Q: What does rev-vdW-DF2 give for the reaction CoH(tmeda)Cl* + H* → Co(tmeda)Cl* + H2* on Co(0001) (tmeda: tetramethylethylenediamine) (remark: this method puts whole depositions too far uphill; a pose with a barely broken bond is lower)?
A: The reaction energy (each species adsorbed separately) is 0.90 eV.

Q: What does transition-state theory on RPBE//r2SCAN+rVV10 give for the etch step Cl2(g) → Cl (on 1 Al) + Cl (on 1 O), with the surface's O-Al formed (Cl2 breaking its Cl-Cl bond) on clean α-Al<sub>2</sub>O<sub>3</sub>(0001) surface (1.37 nm² slab cell) (remark: not checked against measurements)?
A: The log10 of the rate of crossing the barrier in s⁻¹ (from the gas at 1 Torr, per free site, 25 °C) is -4.9, the log10 of the rate of crossing the barrier in s⁻¹ (from the gas at 1 Torr, per free site, 250 °C) is -1.9, the log10 of the rate of crossing the barrier in s⁻¹ (from the gas at 1 Torr, per free site, 600 °C) is -0.1, the log10 of the rate constant of crossing the barrier in s⁻¹ (from the adsorbed state, 25 °C) is 2.2 and the log10 of the rate constant of crossing the barrier in s⁻¹ (from the adsorbed state, 250 °C) is 6.6.

Q: What does ωB97X-D3(BJ) give for the gas-phase abstraction Pt(MeCp)(CH3)3 + CF3 → Pt(MeCp)(CH2)(CH3)2 + CHF3?
A: The C-H distance (reacting bond in the first reactant) is 1.10 Å, the C-H Mayer bond order (reacting bond in the first reactant) is 0.96, the Hirshfeld charge on the Pt in the first reactant is 0.49 e and the Hirshfeld charge on the C at the reaction site in the first reactant is -0.22 e.

Q: What does DFT (r2SCAN) give for cleavage along a (001) plane doped with Mn at Mo sites in molybdenum disilicide (MoSi<sub>2</sub>) in I4/mmm, no. 139 (C11b structure, 2.44 Mn per nm² or 1 per 4 primitive cells of the plane, charge-neutral cell, cleaved between atomic planes 1.33 Å apart, Si-terminated on both sides)?
A: The rigid separation energy (at a rigid opening of 0.25 Å) is 0.393 J/m², the rigid separation energy (at a rigid opening of 0.45 Å) is 1.015 J/m², the rigid separation energy (at a rigid opening of 0.55 Å) is 1.356 J/m², the rigid separation energy (at a rigid opening of 0.65 Å) is 1.696 J/m², the rigid separation energy (at a rigid opening of 0.9 Å) is 2.498 J/m² and the rigid separation energy (at a rigid opening of 1.4 Å) is 3.694 J/m².

Task: estimate the DFT-PBEsol result for diffusion of the interstitial F along the Σ9 (221)[1-10] symmetric tilt grain boundary in CsCl-type NiAl (remark: not checked against measurements).
Answer: migration barrier (along [1-10]) 0.64 eV, migration barrier (along [11-4]) 2.33 eV, migration barrier in the easiest direction minus the bulk's 0.41 eV and migration barrier in the easiest direction minus the bulk's, plus the segregation energy -1.85 eV

Q: What does r2SCAN molecular dynamics give for one impact of a neutral 75 eV Ar atom on Cl/Si(100)-(2×1) (two Cl per dimer, one on each atom) (θ = 0°, impact point 0.1 Å from the centre of the largest gap among the topmost atoms, trajectory 1.90 Å from Si 1.2 Å beneath the top and 0.15 Å from Si 2.5 Å beneath the top, T = 0 K) (remark: not checked against measurements; the slab is thin for this impact; one trajectory, not a mean)?
A: The kinetic energy of the Si ejected from the back is 50.16 eV and the exit angle of the Si ejected from the back (from the normal) is 8 degrees.

Task: estimate the rev-vdW-DF2 result for CH<sub>3</sub>NCH<sub>2</sub>(ads) on Mo<sub>3</sub>Si(110) with Si termination and a precoverage of 14.8 Si/nm² (slab cell with a surface area of 1.35 nm²) (remark: the surface itself rearranges; the layer has a lower arrangement that the search missed).
Answer: net Bader charge on the adsorbate -1.23 e, work function change on adsorption -0.42 eV and highest harmonic wavenumber of the adsorbate 3004 cm-1

Task: estimate the RPBE result for a normal Si-O bond close to the Si(001)/SiO<sub>2</sub> interface (0.5 Å into the Si from interface 1, total charge 0, reaction: Si-O + H2 → Si-H + H-O) (remark: one path at one site in one model; not checked against measurements).
Answer: forward barrier 1.96 eV, reverse barrier 0.99 eV and reaction energy (final less initial state) 0.98 eV

Q: What does hybrid DFT (HSE06) give for the magnesium–vacancy complex (Mg<sub>Ti</sub>–V<sub>O</sub>) in rutile titanium dioxide (charge -1, spin 1/2, about C1 symmetry, nucleus: Ti with 6 O at 1.92 to 2.00 Å, 3.58 Å from the atom with the most spin, mean of 2 alike)?
A: The net spin on the atom (in its Voronoi cell) is 0.015 electrons, the net s spin on the atom (in its PAW sphere) is 0.001 electrons, the net p spin on the atom (in its PAW sphere) is 0.001 electrons and the net d spin on the atom (in its PAW sphere) is 0.015 electrons.

Task: estimate the DLPNO-CCSD(T)/CBS//B3LYP-D4 plus ωB97M-V/SMD solvation result for the aqueous cleavage of the Si-H bond of SiF3-H by HF2⁻ with NH4⁺ (3 further explicit waters, etchant at 1 mol/L, its parts already together, associative path) (remark: this method missed its lab check; no saddle was found, so a constrained structure stands in for it).
Answer: Gibbs energy of the first transition state relative to the separated reactants (Si-O forms and H transfer, 25 °C) 34.0 kJ/mol

Q: What does PBEsol ΔSCF on r2SCAN+rVV10 geometries give for a Ge atom (in GeH3; bonded to 3 H, and to Al of the surface) of the adsorbed product of the step GeH4 → GeH3* + H* on bare (111)-oriented aluminum surface (at a coverage of 0.91/nm²) (remark: not checked against measurements; a 3p hole stands in for the 3d one; the product may have lower forms)?
A: The core-level Ge 3d5/2 binding-energy shift (relative to Ge bonded to 4 H in gaseous GeH4, after adding the adsorbate-free surface's work function) is -3.55 eV.

Task: estimate the HSE06 ΔSCF on r2SCAN+rVV10 geometries result for a surface Zn atom (bonded to 3 O, and to Cl of the adsorbate; level with the adsorbate-free surface's top heavy atom) beside reacted SiMe3Cl (split into C3H9Si (on O) and Cl (on Zn)) on clean wurtzite ZnO(10-10) (at a coverage of 0.75/nm²) (remark: its lab check passed, but had no case like this; its calibration, in a metal, may not carry over; other products may be lower).
Answer: core-level Zn 2p3/2 binding energy (from the vacuum level of the adsorbate-free surface, calibrated to one measured line) 1026.46 eV

Q: What does RPBE give for Re4 cluster on Ir(111) (putative global minimum, unreacted with the surface) (remark: the same calculation in r2SCAN+rVV10 missed its lab check)?
A: The binding energy per atom against isolated adatoms (positive if bound) is 0.74 eV, the energy to detach one atom as an isolated adatom is 0.96 eV, the energy per atom relative to the bulk metal is 1.42 eV, the binding energy per atom against free atoms (positive if bound) is 5.62 eV and the energy to split into adsorbed clusters of 2 and 2 atoms is 1.79 eV.

Task: estimate the transition-state theory with Eckart tunneling on PW6B95-D3(BJ)//ωB97X-D3(BJ) result for the gas-phase protolysis WCl4F + HF → WCl3F2 + HCl (remark: the same calculation in ωB97M-V missed its lab check on rates; strong spin-orbit coupling is left out).
Answer: log10 of the rate constant in cm³ molecule⁻¹ s⁻¹ (100 °C, high-pressure limit) -13.9, log10 of the rate constant in cm³ molecule⁻¹ s⁻¹ (200 °C, high-pressure limit) -13.7, log10 of the rate constant in cm³ molecule⁻¹ s⁻¹ (300 °C, high-pressure limit) -13.6 and log10 of the rate constant in cm³ molecule⁻¹ s⁻¹ (400 °C, high-pressure limit) -13.4

Q: What does HSE06-D3(BJ)//r2SCAN+rVV10 give for the ligand transfer F* + SiCl3(CH3) → Cl* + SiFCl2(CH3), which hands Cl to a top Sn atom (originally bonded to 6 F) on (001) facet of SnF<sub>4</sub> (1.65 nm² slab cell) (remark: not checked against measurements)?
A: The adsorption energy before reaction (negative if bound) is -0.36 eV, the reaction energy (from the separated reactants to the separated products) is -0.85 eV, the reaction energy (from the separated reactants to the adsorbed products, before desorption) is -1.28 eV and the desorption energy of the gaseous product is 0.43 eV.

Q: What does hybrid DFT (HSE06) give for the gallium–tantalum complex (Ga<sub>Hf</sub>–Ta<sub>Hf</sub>) in HZO (HfZrO<sub>4</sub>) in Pc, no. 7 (polar orthorhombic phase, Hf and Zr in alternate (001) planes, charge -1, spin 1/2, about C1 symmetry, nucleus: O with 1 Ta at 2.11 Å, 2 Zr at 2.13 to 2.26 Å and 1 Hf at 2.27 Å, 2.11 Å from the atom with the most spin)?
A: The isotropic ¹⁷O hyperfine coupling a is 1.47 MHz, the axial ¹⁷O hyperfine coupling b (A∥ = a + 2b) is -3.49 MHz, the quadrupole coupling eQVzz/h of ¹⁷O is 0.88 MHz, the field-gradient asymmetry η is 0.83, the net spin on the atom (in its Voronoi cell) is 0.041 electrons and the net p spin on the atom (in its PAW sphere) is 0.005 electrons.